Computed values

| Compound | Case | Theory | Remark | Result |
|---|---|---|---|---|
| nitrogen substituting for silicon with added hydrogen close to the interface between HfO2 and Si(001) | 1.8 Å into the Si from interface 1, the upper (001) face of Si against HfO2 | HISS | one site in one model; a metastable level in HSE06; the passivant doesn't stay bonded at the defect; includes a wider rearrangement of the stack; its depth differs with its charge; the same calculation in HSE06 missed its lab check | (-1/-2) charge transition level above the Si VBM 0.57 eV |
| interstitial Fe near the Si4O5N2/Si(001) interface | 0.2 Å into the Si from interface 2, bonded to 1 N + 4 Si at charge +2, bonded to 1 N + 5 Si at charge -1 | HISS | one site in one model; one charge is only metastable; includes a wider rearrangement of the stack; not converged with the cell's size | (+2/+1) charge transition level above the Si VBM -1.08 eV; (0/-1) charge transition level above the Si VBM 2.47 eV |
| N on Si's site near the interface of SiO2 on Si(001) (model 2) | 3.1 Å into the Si from interface 1 | DFT-r2SCAN | one site in one model; one charge is only metastable; the same calculation in HSE06 missed its lab check | (+1/0) charge transition level above the Si VBM -0.28 eV |
| Si vacancy near the Al2O3/Si(001) interface | 4.6 Å into the Si from interface 2, the lower (001) face of Si against Al2O3, at a site bonded to 4 Si | DFT-HSE06 | one site in one model; one charge is only metastable; this method missed its lab check | (+2/+1) charge transition level above the Si VBM -0.29 eV; separation of the Si conduction-band bottom from the +2/+1 charge-state transition level, E_CBM − ε 1.41 eV; Fermi level above the amorphous Al2O3 VBM at which charge states +2 and +1 have equal formation energy 3.13 eV; thermodynamic transition level (+2/+1), energy below the conduction band minimum of amorphous Al2O3 2.31 eV |